DFT results

According to ωB97M-V//ωB97X-D3(BJ), gaseous Y(NH2)3 (name: triamidoyttrium) has a N 2p character of the vertically ionized orbital of 98 % and an RMS radius of the orbital vacated by vertical ionization of 2.4 Å.